Computed values

Within r²SCAN+rVV10, a surface Ru atom (bonded to 9 Ru, and to O of the adsorbate; 1.1 Å below the adsorbate-free surface's top heavy atom; one of 2 alike) beside adsorbed atomic O on O(2×2)/Ru(0001) surface with hcp-site O at 1/4 ML coverage (0.99 nm⁻² coverage) (remark: a bond of the surface opens) is found to have a minimum Ru–Ru bond length of 2.53 angstrom, a maximum Ru–Ru bond length of 2.85 angstrom and a substrate–adsorbate bond distance d(Ru–O) of 1.99 angstrom.